Compound & Symmetry & Case & Method & Conduction band minimum below the vacuum level [eV] \\
\hline
rhombohedral LuNb6Cl18 (10-14) & R-3 & outermost layer Cl, subsurface Cl, Cl, Cl, Nb and Cl, from the bulk band edges & HSE06 & 5.39 \\
SrPdO3 & C2221 & (010) surface, ending in half a plane of Sr2O2 over 2 O, from the bulk band edges & HSE06 & 3.28 \\